Simulation summary

| crystal | space group | case | method | remark | result |
|---|---|---|---|---|---|
| reduced-density amorphous InGaZnO4 (ρ = 4.75 g cm⁻³) | - | Zn atom (bonded to 4 O; 3.70 Å from the defect) at an O vacancy (charge +2; the missing O was bonded to 2 In and 2 Zn; nearest metals Zn at 1.9 Å, Zn at 2.3 Å, In at 2.3 Å, In at 3.0 Å and Zn at 3.3 Å) | HSE06 on r²SCAN geometries | such values missed their lab check; a learned potential made the glass; the structure isn't a minimum in HSE06; includes a lasting rearrangement of the glass | quadrupole coupling C_Q of ⁶⁷Zn 24.6 MHz |
| Pd5Cu5B2 | F-43m | r²SCAN geometry | r2SCAN | - | mean Fermi velocity 4.39 ×10⁵ m/s |